DFT results

crystal; space group; system; theory; remark; formation energy [eV per atom]
hexagonal perovskite rubidium nickel chloride; -; -; DFT-LDA; doubtful: it includes the strain energy of another functional's geometry; -1.35
BiSb₃Se₃Te₃; #6; ultrathin sheet, 1 layer; PBE+D3(BJ); -; -0.13
NiCu₂ intermetallic; #139; -; GGA-PBE; doubtful: it includes the strain energy of another functional's geometry; 0.03
ordered Si₀.₈₇₅Ge₀.₁₂₅; #146; -; MACE-MPA-0 (machine-learned potential); -; 0.15
ScGaN2; Pmc21; -; GGA-PBEsol; -; -1.16
GeSiTiV; #8; -; TPSS; doubtful: it includes the strain energy of another functional's geometry; -0.41
PbSSnTe; #160; -; WC; -; -0.45
SnSi5C6; P3m1; -; r²SCAN+D3(BJ); doubtful: it includes the strain energy of another functional's geometry; -0.07
platinum bismuth antimonide Pt₄Bi₃Sb₅; #146; -; optB88-vdW; doubtful: it includes the strain energy of another functional's geometry; -0.34
titanium orthosilicate; #31; -; GGA-PBE; -; -2.77
ordered Hf₀.₂₅Zr₀.₅Ti₀.₂₅N; #65; -; PET-MAD-S 1.6 (machine-learned potential); -; -1.93
RuIrZnSn intermetallic; #99; -; PET-MAD-S 1.6 (machine-learned potential); -; -0.09